Computed values

| Crystal | Symmetry | Functional | Remark | ω_max(Γ) [cm⁻¹] |
|---|---|---|---|---|
| Ge1 Lu2 O5 | P2₁/c | r2SCAN meta-GGA | without LO-TO splitting | 850 |